Computed values

Compound  Symmetry  Case  Functional  Result
tetragonal Br5RbSn2  I4/mcm  (001) face, outermost layer a half-occupied layer of Sn2Br, subsurface 2 Br  r2SCAN+rVV10  outward relaxation of surface Sn atoms relative to the slab center -0.20 angstrom; outward relaxation of surface Br atoms relative to the slab center 0.71 angstrom
trigonal Mg2STe  P3m1  substitutional F on the S site  r2SCAN+rVV10 with HSE06 band edges  no-phonon line energy for hole trapping by the defect in charge state 0 1.98 eV; reorganization energy for hole capture by the q = 0 defect 1.05 eV; mean energy of the phonons coupled to hole capture by a centre of charge 0 26 meV; lower bound on the electron–phonon coupling strength (Huang–Rhys S) for hole capture at defect charge 0 40.3; classical hole capture barrier (q = 0) 0.21 eV; peak emission energy E_em for hole capture at charge 0 (if radiative) 0.93 eV
tetragonal Al8Cu4Np  I4/mmm  (101) face, outermost layer NpCu2Al2, subsurface Al  DFT (r2SCAN)  electron work function 3.95 eV
tetragonal Ag6GeO8S  I4_1/amd  (112) face, outermost layer Ag, subsurface O  DFT (r2SCAN)  tensile surface stress τ averaged over in-plane directions -0.5 N/m